DFT results

Within DFT (PBEsol), GdRh2In [No. 139] is found to have a density of states within about 0.4 eV of the Fermi level of 0.459 states/eV per atom, a spin polarisation near the Fermi level of 1.97 %, a highest zone-centre vibration of the computed cell of 173.8 cm⁻¹ and a largest spin moment on one atom of 6.975 μB.
Sr2IrPtN2 [No. 47] was studied in MS-B86bl, where its density of states within about 0.4 eV of the Fermi level equals 0.298 states/eV per atom.